compound  space group  case  functional  remark  result
NbCrP  No. 62  (001) slab, 3.7 Å slab  PBE  -  average nearest-neighbor distance ⟨d_NN⟩ 2.403 Å; separation of the film's two opposite outermost atomic planes 2.438 Å; minimum nearest-neighbour distance 2.266 Å
LiBiO3  R-3c  (11-20) surface, 10.8 Å film  PBEsol  -  average nearest-neighbor distance ⟨d_NN⟩ 1.958 Å; separation of the film's two opposite outermost atomic planes 10.21 Å; minimum nearest-neighbour distance 1.869 Å
BiSeI  Pnma  (010) surface, 6.3 Å film  LDA  -  average nearest-neighbor distance ⟨d_NN⟩ 2.785 Å; separation of the film's two opposite outermost atomic planes 4.448 Å; minimum nearest-neighbour distance 2.540 Å
BaScGa₈  No. 12  (010) slab, 4.6 Å slab  PBEsol  -  average nearest-neighbor distance ⟨d_NN⟩ 2.662 Å; separation of the film's two opposite outermost atomic planes 3.145 Å; minimum nearest-neighbour distance 2.498 Å
LCO  No. 186  (112̄0) slab, 4.3 Å slab  PBE  -  average nearest-neighbor distance ⟨d_NN⟩ 1.842 Å; separation of the film's two opposite outermost atomic planes 2.720 Å; minimum nearest-neighbour distance 1.781 Å
Ta₂NbCo₉  No. 164  (0001) slab, 18.9 Å slab  PBE  -  average nearest-neighbor distance ⟨d_NN⟩ 2.538 Å; separation of the film's two opposite outermost atomic planes 16.68 Å; minimum nearest-neighbour distance 2.495 Å
BaClBr  No. 129  (100) slab, 4.9 Å slab  PBE  -  average nearest-neighbor distance ⟨d_NN⟩ 3.124 Å; separation of the film's two opposite outermost atomic planes 3.252 Å; minimum nearest-neighbour distance 3.071 Å
YSc₂In₂N₅  No. 107  (110) slab, 9.4 Å slab  PBE  -  average nearest-neighbor distance ⟨d_NN⟩ 2.243 Å; separation of the film's two opposite outermost atomic planes 7.243 Å; minimum nearest-neighbour distance 2.143 Å
LaNbO4  I41/a  (001) surface, 8.8 Å film  PBE  -  average nearest-neighbor distance ⟨d_NN⟩ 1.962 Å; separation of the film's two opposite outermost atomic planes 7.630 Å; minimum nearest-neighbour distance 1.832 Å
TiNiS2  Imm2  (010) surface, 11.2 Å film  PBEsol  -  average nearest-neighbor distance ⟨d_NN⟩ 2.257 Å; separation of the film's two opposite outermost atomic planes 12.01 Å; minimum nearest-neighbour distance 2.178 Å
ordered Mg₀.₅Zn₀.₅Te  No. 160  (112̄0) slab, 6.6 Å slab  PBEsol  -  average nearest-neighbor distance ⟨d_NN⟩ 2.635 Å; separation of the film's two opposite outermost atomic planes 4.908 Å; minimum nearest-neighbour distance 2.572 Å
BaGe₃  No. 194  (101̄1) slab, 11.5 Å slab  PBEsol  -  average nearest-neighbor distance ⟨d_NN⟩ 2.801 Å; separation of the film's two opposite outermost atomic planes 10.35 Å; minimum nearest-neighbour distance 2.559 Å
Th2Cu  -  (101) film, about 9 Å thick, with Ag for the outermost Cu  PBEsol  -  average nearest-neighbor distance ⟨d_NN⟩ 2.943 Å; height difference Δz between the highest and lowest atoms 7.196 Å; d_NN between a substituted site and the rest of the film 2.995 Å
Hf2Ge  I4/mcm  (101) surface, 10.3 Å film  PBEsol  -  average nearest-neighbor distance ⟨d_NN⟩ 2.742 Å; separation of the film's two opposite outermost atomic planes 8.644 Å; minimum nearest-neighbour distance 2.664 Å
tetragonal zirconium dioxide  -  (100) slab, 5.4 Å slab  PBE  -  average nearest-neighbor distance ⟨d_NN⟩ 2.066 Å; separation of the film's two opposite outermost atomic planes 3.999 Å; minimum nearest-neighbour distance 2.027 Å
marcasite FeTe2  Pnnm  (010) surface, 18.5 Å film  PBEsol  doubtful  average nearest-neighbor distance ⟨d_NN⟩ 2.483 Å; separation of the film's two opposite outermost atomic planes 17.34 Å; minimum nearest-neighbour distance 2.389 Å
silver  -  film with its surfaces parallel to the (0001) planes, thickness ~7 Å, Pd replacing the outermost Ag atoms  PBEsol  -  average nearest-neighbor distance ⟨d_NN⟩ 2.785 Å; height difference Δz between the highest and lowest atoms 4.492 Å; d_NN between a substituted site and the rest of the film 2.785 Å
titanium  No. 191  (0001) slab, 13.0 Å slab  PBEsol  -  average nearest-neighbor distance ⟨d_NN⟩ 2.666 Å; separation of the film's two opposite outermost atomic planes 10.87 Å; minimum nearest-neighbour distance 2.602 Å
Al₂GaPAs₂  No. 44  (100) slab, 9.9 Å slab  PBEsol  -  average nearest-neighbor distance ⟨d_NN⟩ 2.394 Å; separation of the film's two opposite outermost atomic planes 8.460 Å; minimum nearest-neighbour distance 2.326 Å
InYAl₂N₄  No. 156  (112̄0) slab, 5.1 Å slab  PBE  -  average nearest-neighbor distance ⟨d_NN⟩ 1.933 Å; separation of the film's two opposite outermost atomic planes 3.863 Å; minimum nearest-neighbour distance 1.804 Å
CuSnO₂  No. 99  2D form, 1-layer  PBE+D3(BJ)  -  average nearest-neighbor distance ⟨d_NN⟩ 2.022 Å; height difference Δz between the highest and lowest atoms 1.562 Å; unit-cell parameter a 3.821 Å
Si₂CGe  No. 26  (110) slab, 9.0 Å slab  PBE  -  average nearest-neighbor distance ⟨d_NN⟩ 1.990 Å; separation of the film's two opposite outermost atomic planes 7.616 Å; minimum nearest-neighbour distance 1.789 Å
cubic zinc selenide  -  (110) slab, 8.0 Å slab  r2SCAN  -  average nearest-neighbor distance ⟨d_NN⟩ 2.400 Å; separation of the film's two opposite outermost atomic planes 6.379 Å; minimum nearest-neighbour distance 2.388 Å
Ga₃NSb₂  No. 119  (100) slab, 7.8 Å slab  PBEsol  -  average nearest-neighbor distance ⟨d_NN⟩ 2.282 Å; separation of the film's two opposite outermost atomic planes 6.622 Å; minimum nearest-neighbour distance 1.900 Å
B2 CoFe  Pm-3m  (110) surface, 12.1 Å film  PBE  -  average nearest-neighbor distance ⟨d_NN⟩ 2.429 Å; separation of the film's two opposite outermost atomic planes 10.11 Å; minimum nearest-neighbour distance 2.361 Å
Pb₂CGe  No. 160  (112̄0) slab, 4.1 Å slab  PBE  -  average nearest-neighbor distance ⟨d_NN⟩ 2.365 Å; separation of the film's two opposite outermost atomic planes 3.325 Å; minimum nearest-neighbour distance 2.220 Å
Co₂NiSi₆  No. 139  (100) slab, 7.6 Å slab  PBE  -  average nearest-neighbor distance ⟨d_NN⟩ 2.314 Å; separation of the film's two opposite outermost atomic planes 6.045 Å; minimum nearest-neighbour distance 2.264 Å
PbSnO₂  No. 11  2D form, number of layers: 2  rev-vdW-DF2  -  average nearest-neighbor distance ⟨d_NN⟩ 2.218 Å; height difference Δz between the highest and lowest atoms 7.516 Å; average interlayer spacing 5.072 Å
CoNiSi₂  No. 4  (001) slab, 13.4 Å slab  PBE  -  average nearest-neighbor distance ⟨d_NN⟩ 2.318 Å; separation of the film's two opposite outermost atomic planes 11.96 Å; minimum nearest-neighbour distance 2.283 Å
manganese  No. 225  (110) slab, 12.4 Å slab  PBE  doubtful  average nearest-neighbor distance ⟨d_NN⟩ 2.366 Å; separation of the film's two opposite outermost atomic planes 10.78 Å; minimum nearest-neighbour distance 2.269 Å
Heusler MnNi2Sb  Fm-3m  (110) surface, 4.2 Å film  PBEsol  -  average nearest-neighbor distance ⟨d_NN⟩ 2.484 Å; separation of the film's two opposite outermost atomic planes 2.563 Å; minimum nearest-neighbour distance 2.455 Å
niobium nitride  -  film with its surfaces parallel to the (101̄0) planes, thickness ~10 Å, Mo replacing the outermost Nb atoms  PBEsol  -  average nearest-neighbor distance ⟨d_NN⟩ 2.145 Å; height difference Δz between the highest and lowest atoms 8.838 Å; d_NN between a substituted site and the rest of the film 2.100 Å